Calculated properties

- wurtzite aluminium nitride, Zr(Al) defect, q = -1, 2 unpaired spins: PBEsol (remark: from a small supercell, whose images affect the defect strongly) Zr-N bond length (3 nearest N atoms) 2.10 Å, spring constant along the Zr–N axis for each of the 3 nearest N atoms 12.7 eV/Å², d(Zr–N) for the 4th nearest N atom 2.32 Å, spring constant along the line from zirconium to the 4th closest nitrogen atom 5.4 eV/Å²